First-principles data

detailed balance with unit sticking on rev-vdW-DF2 predicts that Al(CH3CH(CH2)CH3)2(acac)/RhAl(110) (Al/Rh-terminated) (acac: acetylacetonate) (remark: this method missed its lab check on binding energies) has a lg(k_des/s⁻¹) at T = 200 °C of 2.2, a lg(k_des/s⁻¹) at T = 300 °C of 5.6 and a lg(k_des/s⁻¹) at T = 400 °C of 7.9.
detailed balance with unit sticking on r2SCAN+rVV10//rev-vdW-DF2 gives SiF3CH3_ads on ruthenium (0001) (remark: the same calculation in rev-vdW-DF2 missed its lab check on binding energies) a lg(k_des/s⁻¹) at T = 200 °C of 11.1, a lg(k_des/s⁻¹) at T = 300 °C of 11.8 and a lg(k_des/s⁻¹) at T = 400 °C of 12.2.
detailed balance with unit sticking on RPBE//rev-vdW-DF2 predicts that CHCCCH_ads on molybdenum (110) (remark: the same calculation in rev-vdW-DF2 missed its lab check on binding energies) has a lg(k_des/s⁻¹) at T = 200 °C of -30.2, a lg(k_des/s⁻¹) at T = 300 °C of -21.7 and a lg(k_des/s⁻¹) at T = 400 °C of -15.8.
detailed balance with unit sticking on RPBE//rev-vdW-DF2 gives Al(N(CH3)2)I2* on Al-terminated γ-TiAl(110) (remark: the same calculation in rev-vdW-DF2 missed its lab check on binding energies; some starts fell apart, so it may be short-lived) a lg(k_des/s⁻¹) at T = 200 °C of 5.3, a lg(k_des/s⁻¹) at T = 300 °C of 7.6 and a lg(k_des/s⁻¹) at T = 400 °C of 9.2.